formula	method	bond length r(Hf–Cl) (reactant 1, reacting bond) [angstrom]	Hf-Cl Mayer BO (reacting bond, reactant 1)	net charge on the Hf atom in reactant 1 by Hirshfeld partitioning [e]	Ge–H interatomic distance for the bond undergoing reaction in the second reactant [angstrom]	Ge–H Mayer bond order in the second reactant (reacting bond)	Hirshfeld charge of the germanium atom in the second reactant [e]
bimolecular gas-phase exchange HfCl₄ + GeH₄ → HfHCl₃ + GeH₃Cl	ωB97X-D3(BJ)	2.31	1.17	0.66	1.53	0.96	0.24